Computed values

At the r2SCAN+rVV10 level, neutral Mo on the Se site (site 2 of 2) in MoW3S4Se2Te2 (P3m1, No. 156) (cell size N_atoms = 36) (remark: doubtful: the moment doesn't fit the electron count, so bands are partly filled on this k-mesh) shows a net μ_spin per cell of 1.7 Bohr magnetons and a largest atomic spin magnetic moment of 1.518 Bohr magnetons.

At the r2SCAN level, a neutral missing Tl atom in nickel thallium osmium oxide NiTl2OsO6 (Fm-3m, No. 225) (cell size N_atoms = 40) (remark: not the ground state; doubtful: the moment doesn't fit the electron count, so bands are partly filled on this k-mesh) shows a net μ_spin per cell of 8.366 Bohr magnetons and a largest atomic spin magnetic moment of 1.738 Bohr magnetons.

At the HISS level, the neutral H interstitial in Os2Ba6N6O (R-3, No. 148) (cell size N_atoms = 30) shows a net μ_spin per cell of 7 Bohr magnetons and a largest atomic spin magnetic moment of 0.581 Bohr magnetons.

At the SCAN level, O substituting for F in Cs2NaTlF6 (Fm-3m) (4.17% O) shows a net μ_spin per cell of 1 Bohr magnetons and a largest atomic spin magnetic moment of 0.795 Bohr magnetons.